According to one-shot HSE06 on r²SCAN+rVV10 orbitals and geometries, a freestanding (110)-oriented tetragonal ZrO<sub>2</sub> (P42/nmc) thin film with a thickness of 6 cation layers (top and bottom surfaces each with 1 NH<sub>3</sub> added per 26 Å², Miller indices of the 3.6 × 3.6 × 5.2 Å cell) (remark: not checked against measurements; it may have no barrier to the lower form; sensitive to the arrangement of H; only metastable; the k-mesh can miss a band edge) has a bulk-based electron affinity of the surface with the higher vacuum level of 1.65 eV and a bulk-referenced electron affinity (lower-vacuum-level side) of 1.60 eV.

At the r²SCAN+rVV10 level, a substrate-free HfO<sub>2</sub> film with a thickness of 6 cation layers, cut parallel to the (001) plane of the polar Pca21 crystal (polar axis c, in-plane lattice relaxed, with areas as cut, with 1 × (OH⁻ added on the positive face and H⁺ added on the negative face) per 26 Å² cell) (remark: not checked against measurements; sensitive to the arrangement of H; the k-mesh can miss a band edge) shows an EA (bulk band edge, positive polar face) of 1.87 eV and an EA (bulk band edge, negative polar face) of 1.74 eV.

At the HSE06 on r²SCAN+rVV10 geometries level, a freestanding (110)-oriented tetragonal Hf<sub>0.5</sub>Zr<sub>0.5</sub>O<sub>2</sub> (P42/nmc) thin film with a thickness of 6 cation layers (orientation given in the axes of a 3.6 × 3.6 × 5.2 Å cell, Hf planes alternating with Zr planes, 4 H<sub>2</sub>O per surface, in-plane cell area 26 Å²) (remark: not checked against measurements; some molecules are loosely bound and turn easily; sensitive to the arrangement of H; the k-mesh can miss a band edge) shows a bulk-referenced electron affinity (average of the two surfaces) of 1.50 eV.